Calculations on the (11-20) surface plane of BaPdSbO6 (P312) (10.5 Å thick film) with HSE06 yield a computed smallest direct gap of 0.485 eV.